r²SCAN ΔSCF on r²SCAN+rVV10 geometries gives an O atom (bonded to 2 H, and to Si of the surface) of intact adsorbed H2O on bare β-Si3N4(10-10) (coverage 0.76 per nm²) (remark: not checked against measurements) an initial-state component of the O 1s binding energy shift with respect to O coordinated by 2 H atoms in gaseous H2O of 5.10 eV.
r²SCAN ΔSCF on r²SCAN+rVV10 geometries predicts that an O atom (in C2H6InO3; bonded to C and O) of the adsorbed product of the step O-InMe2* + O3 → O-InMe(CH2-OOOH)* (earlier: InMe3 binds at O-H and loses Me as CH4) on In2O3(111) (bixbyite, hydroxylated, bridging OH: 3.4 nm⁻²) (surface concentration Γ = 0.56 nm⁻²) (remark: not checked against measurements; the product may have lower forms) has an initial-state part of the O 1s XPS chemical shift relative to oxygen bonded to one neighboring oxygen in O3 vapor of -1.34 eV.
r²SCAN ΔSCF on r²SCAN+rVV10 geometries gives an O atom (bonded to Ru; one of 3 alike) of intact adsorbed RuO4 on aminated (001)-oriented monoclinic HfO2 with surface densities of 3.8 nm⁻² for bridging NH2 and 3.8 nm⁻² for bridging OH (surface concentration Γ = 0.95 nm⁻²) (remark: not checked against measurements; the surface is metastable, as it has a lower form) an O 1s binding-energy shift excluding final-state relaxation, relative to O bound to Ru in gaseous RuO4 of -0.31 eV.
r²SCAN ΔSCF on r²SCAN+rVV10 geometries predicts that an O atom (bonded to H and C; donating an H bond to O) of intact adsorbed acetic acid on clean Cu2O(111) (surface concentration Γ = 0.81 nm⁻²) (remark: not checked against measurements; another termination may be more stable; the surface is metastable, as it has a lower form; includes a rearrangement of the slab) has an initial-state contribution to the O 1s XPS shift relative to O bonded to H and C in the isolated AcOH molecule of 0.67 eV.